{"formula": "amorphous indium gallium oxide with an atomic In:Ga ratio of 2:1", "case": "In atom (with a share of the trapped electrons; neighbours O at 2.12, 2.23, 2.28 and 2.43 Å; nearest metal Ga at 2.96 Å; 1.72 Å from the defect) at an O vacancy (charge 0; the missing O was bonded to 2 In and 1 Ga; nearest metals In at 1.7 Å, Ga at 1.9 Å, In at 2.4 Å, In at 3.4 Å and In at 3.4 Å)", "xc": "r²SCAN", "remark": "such values missed their lab check, which had only other elements; a learned potential made the glass; it may ionize in a larger cell", "quadrupole coupling C_Q of ¹¹⁵In [MHz]": -288, "field-gradient asymmetry η": 0.45}
{"formula": "amorphous In-Zn oxide (In:Zn = 2:1)", "case": "In atom (bonded to 5 O; 3.33 Å from the defect) at interstitial H (charge +1; as a hydroxyl; nearest metals Zn at 2.4 Å, In at 2.6 Å, In at 2.7 Å, In at 2.7 Å and Zn at 3.0 Å)", "xc": "LAK on r2SCAN geometries", "remark": "such values missed their lab check, which had only other elements; a learned potential made the glass; includes a lasting rearrangement of the glass", "quadrupole coupling C_Q of ¹¹⁵In [MHz]": -204}
{"formula": "amorphous In-Zn oxide (In:Zn = 5:1)", "case": "In atom (bonded to 6 O; 2.73 Å from the defect) at interstitial H (charge +1; as a hydroxyl; nearest metals Zn at 2.5 Å, In at 2.6 Å, In at 2.7 Å, In at 2.9 Å and In at 3.1 Å)", "xc": "LAK on r2SCAN geometries", "remark": "such values missed their lab check, which had only other elements; a learned potential made the glass", "quadrupole coupling C_Q of ¹¹⁵In [MHz]": 351}